Simulation summary

Compound & Case & Theory & Remark & Fermi energy measured from the bottom of the conduction band [eV] \\
\hline
F-substituted anatase TiO₂ (I41/amd) ([F] = 9.1×10²⁰ cm⁻³, 1.56% of O sites) & periodic charge-neutral doping, pristine r2SCAN lattice constants, SOC not included & LAK on r2SCAN geometries & not checked against measurements & 0.301 \\
SnO₂ (P42/mnm) with a substitutional iodine concentration of 1.1×10²¹ cm⁻³ (2.08% of the oxygen positions) & neutral dopant superlattice, lattice fixed at the undoped r2SCAN value, Cs site, without SOC & LAK on r2SCAN geometries & not checked against measurements; another form is close in energy, and other methods may prefer it; the Fermi level is uncertain & 1.254 \\